{"compound": "Cr₃WSb₈", "space_group": "P422", "system": "-2.4% (110) biaxial strain", "method": "PET-OMat-S (machine-learned potential)", "energy relative to the unstrained cell [meV/atom]": 18.81, "mean in-plane stress, positive in tension [GPa]": -6.095}
{"compound": "Cd₂Mg₂SeTe₃", "space_group": "P3m1", "system": "+3% [11̄00]/[112̄0] shear strain", "method": "PET-OMAD-S (machine-learned potential)", "energy relative to the unstrained cell [meV/atom]": 0.978, "shear stress [GPa]": 0.345}
{"compound": "Ga₄BAs₅", "space_group": "I4̄m2", "system": "+2% uniaxial deformation along [100], cell otherwise fixed", "method": "PBEsol", "energy relative to the unstrained cell [meV/atom]": 3.706, "uniaxial stress, positive in tension [GPa]": 2.819}
{"compound": "ordered PtSe₀.₅S₀.₅", "space_group": "Fmmm", "system": "-1.5% [100] uniaxial strain", "method": "PET-OMAD-S (machine-learned potential)", "energy relative to the unstrained cell [meV/atom]": 1.528, "uniaxial stress, positive in tension [GPa]": -1.640}
{"compound": "NiCu2In4", "space_group": "R-3m", "system": "+2% biaxial strain in the (0001) plane", "method": "PBEsol", "remark": "doubtful", "energy relative to the unstrained cell [meV/atom]": 4.131}
{"compound": "Cu2ZnSnS4", "space_group": "I-42m", "system": "+3% uniaxial strain along [100], other dimensions held", "method": "PET-OMat-S (machine-learned potential)", "energy relative to the unstrained cell [meV/atom]": 5.138, "uniaxial stress, positive in tension [GPa]": 2.649}
{"compound": "tetragonal SrTiO₃", "system": "+1% [100] uniaxial strain", "method": "rigid-ion Morse (force field)", "remark": "doubtful", "energy relative to the unstrained cell [meV/atom]": 0.943, "uniaxial stress, positive in tension [GPa]": 2.481}
{"compound": "PbCO₂Cl", "space_group": "C2/m", "system": "+1% (010) biaxial strain", "method": "vdW-DF-C09", "energy relative to the unstrained cell [meV/atom]": 1.024, "mean in-plane stress, positive in tension [GPa]": 1.009}
{"compound": "In2Al2PAs3", "space_group": "P-4m2", "system": "-1% biaxial strain in the (110) plane", "method": "PET-MAD-S 1.6+D3(BJ) (machine-learned potential)", "energy relative to the unstrained cell [meV/atom]": 1.347, "mean in-plane stress, positive in tension [GPa]": -0.909}
{"compound": "Ba₃HfZrTiO₉", "space_group": "P3m1", "system": "-1% (0001) biaxial strain", "method": "PBEsol", "energy relative to the unstrained cell [meV/atom]": 2.919, "mean in-plane stress, positive in tension [GPa]": -3.431}
{"compound": "CdSn₃O₄", "space_group": "Amm2", "system": "+2% biaxial strain parallel to (001), zero out-of-plane strain", "method": "HSE06+D3(BJ)", "energy relative to the unstrained cell [meV/atom]": 7.001, "mean in-plane stress, positive in tension [GPa]": 3.232}
{"compound": "ordered Hg₀.₇₅Zn₀.₂₅Se", "space_group": "R3m", "system": "+2% biaxial strain parallel to (112̄0), zero out-of-plane strain", "method": "r2SCANh", "energy relative to the unstrained cell [meV/atom]": 8.211, "mean in-plane stress, positive in tension [GPa]": 2.263}
{"compound": "Mg₂Cd₃SeTe₄", "space_group": "R3m", "system": "+2.4% (101̄0) biaxial strain", "method": "r2SCAN+rVV10", "energy relative to the unstrained cell [meV/atom]": 7.041, "mean in-plane stress, positive in tension [GPa]": 1.431}
{"compound": "berndtite (SnS₂)", "space_group": "P3̄m1", "system": "-0.8% (101̄0) biaxial strain", "method": "r2SCAN+rVV10", "energy relative to the unstrained cell [meV/atom]": 0.903, "mean in-plane stress, positive in tension [GPa]": -0.719}
{"compound": "wurtzite-derived Mg₂PN₃", "system": "-1% (100) biaxial strain", "method": "PET-MAD-S 1.6 (machine-learned potential)", "energy relative to the unstrained cell [meV/atom]": 1.986, "mean in-plane stress, positive in tension [GPa]": -2.914}
{"compound": "ordered Si₀.₅Ge₀.₂₅Sn₀.₂₅", "space_group": "R3m", "system": "+2.4% biaxial strain parallel to (0001), zero out-of-plane strain", "method": "r2SCAN", "energy relative to the unstrained cell [meV/atom]": 14.31, "mean in-plane stress, positive in tension [GPa]": 3.821}
{"compound": "Ba₃SrTa₂O₉", "space_group": "P3̄m1", "system": "-1.2% (101̄0) biaxial strain", "method": "PBEsol", "energy relative to the unstrained cell [meV/atom]": 2.419, "mean in-plane stress, positive in tension [GPa]": -2.102}
{"compound": "HfSn₃O₈", "space_group": "P4̄m2", "system": "-0.5% [001] uniaxial strain", "method": "rMS-RPBEl", "energy relative to the unstrained cell [meV/atom]": 0.206, "uniaxial stress, positive in tension [GPa]": -0.666}
{"compound": "K2NiF4-type Ba₂SnO₄", "system": "+4.5% [001]/[100] shear strain", "method": "LDA", "energy relative to the unstrained cell [meV/atom]": 4.816, "shear stress [GPa]": 2.154}
{"compound": "BeCdO₂", "space_group": "I4̄2d", "system": "+2% uniaxial deformation along [100], cell otherwise fixed", "method": "r2SCAN", "energy relative to the unstrained cell [meV/atom]": 3.070, "uniaxial stress, positive in tension [GPa]": 5.024}
{"compound": "B₆Sb₅P", "space_group": "P31m", "system": "+4.5% [112̄0]/[0001] shear strain", "method": "PET-OMAD-S (machine-learned potential)", "energy relative to the unstrained cell [meV/atom]": 7.037, "shear stress [GPa]": 3.140}
{"compound": "delafossite AgAlO2", "space_group": "R-3m", "system": "+0.5% biaxial strain in the (0001) plane", "method": "PBEsol", "energy relative to the unstrained cell [meV/atom]": 0.476, "mean in-plane stress, positive in tension [GPa]": 1.805}
{"compound": "NiAs-type SnCu", "system": "-2.4% (101̄0) biaxial strain", "method": "HSE03", "remark": "doubtful", "energy relative to the unstrained cell [meV/atom]": 9.315}
{"compound": "AlB2PAs2", "space_group": "Imm2", "system": "+3.6% uniaxial strain along [010], other dimensions held", "method": "PBEsol", "energy relative to the unstrained cell [meV/atom]": 14.56, "uniaxial stress, positive in tension [GPa]": 8.076}
{"compound": "Zn₂CdHgS₃Se", "space_group": "Amm2", "system": "+2.25% (100) biaxial strain", "method": "PET-OMat-S (machine-learned potential)", "energy relative to the unstrained cell [meV/atom]": 7.714, "mean in-plane stress, positive in tension [GPa]": 2.223}
{"compound": "TaNbW₂Mo₈", "space_group": "P1̄", "system": "+1.2% (100) biaxial strain", "method": "HSE06", "remark": "doubtful", "energy relative to the unstrained cell [meV/atom]": 6.500}
{"compound": "GaAl2P3", "space_group": "P3m1", "system": "+1% uniaxial strain along [0001]", "method": "LDA", "energy relative to the unstrained cell [meV/atom]": 0.949, "uniaxial stress, positive in tension [GPa]": 1.535}
{"compound": "PtS", "space_group": "P4₂/m", "system": "-4.5% uniaxial deformation along [110], cell otherwise fixed", "method": "r2SCAN", "energy relative to the unstrained cell [meV/atom]": 28.27, "uniaxial stress, positive in tension [GPa]": -12.12}
{"compound": "InGa₂AlAs₄", "space_group": "Amm2", "system": "-2% [100] uniaxial strain", "method": "PBEsol", "energy relative to the unstrained cell [meV/atom]": 3.035, "uniaxial stress, positive in tension [GPa]": -2.045}
{"compound": "TeSe₂", "space_group": "R3̄m", "system": "+1.5% [11̄00] uniaxial strain", "method": "r2SCAN+D3(BJ)", "energy relative to the unstrained cell [meV/atom]": 1.319, "uniaxial stress, positive in tension [GPa]": 1.042}
{"compound": "ordered ZnS₀.₅Se₀.₅", "space_group": "R3m", "system": "+2% (0001) biaxial strain", "method": "MACE-MPA-0+D3(BJ) (machine-learned potential)", "energy relative to the unstrained cell [meV/atom]": 7.200, "mean in-plane stress, positive in tension [GPa]": 2.648}
{"compound": "HfS₃", "space_group": "P2₁/m", "system": "+3% uniaxial deformation along [100], cell otherwise fixed", "method": "r2SCAN+D3(BJ)", "energy relative to the unstrained cell [meV/atom]": 6.018, "uniaxial stress, positive in tension [GPa]": 2.961}